V_Ge near the interface of Si₀.₇₅Ge₀.₂₅ grown pseudomorphically on Si(001), 4.9 Å into the Si0.75Ge0.25 from interface 1, at a site bonded to 1 Ge + 3 Si
functional: hybrid DFT (HSE06)
remark: one site in one model; this method missed its lab check
ε(0/-1) − E_VBM, Si₀.₇₅Ge₀.₂₅: 0.51 eV
trap level (0/-1) below E_C of Si₀.₇₅Ge₀.₂₅: 0.40 eV
0/-1 CTL with respect to the VBM of Si: 0.77 eV
E_CBM(Si) − ε(0/-1): 0.36 eV
ε(-1/-2) − E_VBM, Si₀.₇₅Ge₀.₂₅: 0.72 eV
trap level (-1/-2) below E_C of Si₀.₇₅Ge₀.₂₅: 0.19 eV

Si dangling bond (Si₂Ge back-bonds) near the interface of SiO₂ with Si₀.₇₅Ge₀.₂₅(110) strained to the Si lattice, 0.9 Å into the Si0.75Ge0.25 from interface 2
functional: hybrid DFT (HSE06)
remark: one site in one model; this method failed its lab check on Si and SiC
ε(0/-1) − E_VBM, Si₀.₇₅Ge₀.₂₅: 0.89 eV
trap level (0/-1) below E_C of Si₀.₇₅Ge₀.₂₅: 0.00 eV
defect level (0/-1) above E_V of a-SiO₂: 4.76 eV
trap depth below the conduction band of amorphous SiO₂, 0/-1 transition: 2.71 eV

Si DB (back bonds: 2 Ge, 1 Si) near the HfO₂/SiO₂/Si₀.₇₅Ge₀.₂₅(001) interface (Si₀.₇₅Ge₀.₂₅ pseudomorphic to Si), 0.6 Å into the Si0.75Ge0.25 from interface 4, the lower (001) face of Si0.75Ge0.25 against SiO2
functional: TASK
remark: one site in one model; the same calculation in HSE06 failed its lab check on Si and SiC
ε(0/-1) − E_VBM, Si₀.₇₅Ge₀.₂₅: 0.43 eV